Computed values

1. AuURbSe3 in Cmcm, (110)-oriented surface, film thickness 7.9 Å: DFT-LDA electronic density of states near the Fermi level (within about 0.2 eV) 1.373 states/eV per atom, spin polarization ratio near the Fermi energy 100 %, largest atomic spin magnetic moment 1.847 μ_B
2. Ga3BN2P2 in P3m1: MGGAC electronic density of states near the Fermi level (within about 0.2 eV) 0.037 states/eV per atom
3. Al5Ni2Ti in I4/mmm: HSE12s electronic density of states near the Fermi level (within about 0.2 eV) 0.225 states/eV per atom
4. MoWGeSi3 in Cmcm, (010)-oriented surface, film thickness 4.0 Å: HSE06 hybrid DFT electronic density of states near the Fermi level (within about 0.2 eV) 0.663 states/eV per atom